Computed values

Q: What does r²SCAN with HSE06 band edges give for a silver-on-potassium antisite defect (Ag_K) in K₂AgSb₃O₉ (Pn-3) (in the growth that favours it most)?
A: The defect formation energy at the valence band maximum (q = 0) is 0.28 eV.

Task: estimate the DFT-r2SCAN result for CuS₂ (100) (Pnnm) (S-terminated, with Cu beneath).
Answer: displacement of surface sulfur atoms away from the middle of the slab -0.01 Å

Q: What does DFT-r2SCAN give for the niobium-fluorine pair (Nb_Mo–F_S) in molybdenite (MoS₂) (P6₃/mmc)?
A: The E(d = 3.98 Å) − E(nearest pair) for q = 0 (lowest found) is 0.38 eV, the E(d = 4.61 Å) − E(nearest pair) for q = 0 (lowest found) is 0.64 eV and the E(d = 5.08 Å) − E(nearest pair) for q = 0 (lowest found) is 0.37 eV.

Task: estimate the r²SCAN+rVV10 with HSE06 band edges result for arsenic on the selenium site (As_Se) in 1T-ZrSe₂ (P-3m1).
Answer: trap level Et − Ev (3+/2+) 0.03 eV and trap depth Ec − Et (3+/2+) 0.93 eV